Task: estimate the r2SCAN ΔSCF on HSE06 geometries result for an O atom (bonded to 2 Ga at 1.84 to 1.93 Å and 1 In at 2.16 Å; 1.5 Å from the defect's centre; 6.6 Å into the amorphous InGa3Zn2O8 from the interface) at an O vacancy (charge +2; 6.5 Å into the amorphous InGa3Zn2O8 from the interface) in a stack of amorphous Al2O3 on amorphous InGa3Zn2O8 (remark: atoms' shifts narrowly missed their lab check; one small model of the interface; includes a wider rearrangement of the stack; atoms move off their sites).
Answer: core-level O 1s binding-energy shift (relative to the mean line inside the amorphous InGa3Zn2O8 without the defect) 1.01 eV

Q: What does LAK ΔSCF on r2SCAN geometries give for an O atom (neighbours Ga at 1.85 Å (which has 4 O), Zn at 1.90 Å (4 O), Ga at 1.94 Å (3 O); 3.09 Å from the defect) at an O vacancy holding one H (charge -1; as H on metal; the missing O was bonded to 1 Ga and 2 Zn; nearest metals Zn at 1.6 Å, Ga at 1.7 Å, Zn at 2.1 Å, Zn at 3.2 Å and Ga at 3.3 Å) in amorphous In-Ga-Zn oxide (In:Ga:Zn = 1:1:2) (remark: not checked against measurements; a learned potential made the glass; it may ionize in a larger cell; metals trap two of the electrons, and in HSE06 such forms are almost never as stable as charge +1; without the cell's charged background, about 0.2 eV higher per unit of positive charge)?
A: The core-level O 1s binding-energy shift (relative to its element's mean in the defect-free film) is -0.19 eV.